| Formula | Space group | Functional | Remark | net magnetization [μB per atom] |
|---|---|---|---|---|
| KSr₂Ti₂TaN₆ | P4/nmm | DFT-r2SCAN | - | 0.00 |
| Hf₃Au₄Sn₄ | I4̄2m | DFT-r2SCAN | - | 0.00 |
| Cs₅LaBi₄Te₁₀ | Cmcm | r2SCAN+rVV10 | - | 0.00 |
| Ti₃N₂ | Pbcn | DFT-r2SCAN | - | 0.00 |
| KNa2LaPd6B2 | R3m | DFT-r2SCAN | - | 0.00 |
| Ba8Ti3Ta4O24 | P-3m1 | DFT-r2SCAN | - | 0.00 |
| Mn₄NiTe₂ | I4/mcm | DFT-r2SCAN | - | 0.00 |
| AcAu | Cmcm | DFT-r2SCAN | - | 0.00 |
| Sc2Te2Se | R-3m | r2SCAN+rVV10 | - | 0.00 |
| ordered Mg₀.₅Zn₀.₅O | I4₁/amd | DFT-r2SCAN | - | 0.00 |
| NaSr₂LuHfO₆ | Cc | DFT-r2SCAN | - | 0.00 |
| Y₂AlSi | P2₁/m | DFT-PBEsol | - | 0.00 |
| PdSc₄Ge₃O₁₄ | R3̄m | DFT-r2SCAN | - | 0.00 |
| dibismuth tetroxide (BiO₂) | P4/m | r2SCAN+rVV10 | - | 0.00 |
| BPH | P63mc | DFT-r2SCAN | - | 0.00 |
| Mo13C10 | Immm | DFT-r2SCAN | - | 0.00 |
| Cs₃TaTe₄ | Pnma | r2SCAN+rVV10 | - | 0.00 |
| ScTi₅N₄ | P1̄ | DFT-PBEsol | - | 0.00 |
| BaHoCuTe₃ | Cmcm | DFT-HSE06 | 4f moments left out | 0.00 |
| Gd₄O₃(O₂)₃ | Cm | r2SCAN+rVV10 | the magnetic order is undecided | 0.00 |
| ordered SnSe₀.₇₅S₁.₂₅ | R3m | r2SCAN+rVV10 | - | 0.00 |
| Ba₁₂MoSn₄P₁₁ | P1 | r2SCAN+rVV10 | the magnetic order is undecided | 0.11 |
| In₃TeSe₂ | P6₃cm | r2SCAN+rVV10 | - | 0.00 |
| K3RhHfSb3F24 | Pmm2 | DFT-r2SCAN | the magnetic order is undecided | 0.09 |
| HgZnGa3As3Se2 | Cm | r2SCAN+rVV10 | - | 0.00 |
| CsZr₃Se₆ | Cm | DFT-r2SCAN | - | 0.00 |
| HfTe | P6̄m2 | DFT-r2SCAN | - | 0.00 |
| La₃InTe₂ | Immm | r2SCAN+rVV10 | - | 0.00 |
| Ca₈(OH)₁₄Te·H₂O | P1 | r2SCAN+rVV10 | - | 0.00 |
| Li3Ir | P-6m2 | r2SCAN+rVV10 | - | 0.00 |
| ilmenite-type magnesium metastannate | R3̄ | r2SCAN+rVV10 | - | 0.00 |
| WSeS | Cm | DFT-r2SCAN | - | 0.00 |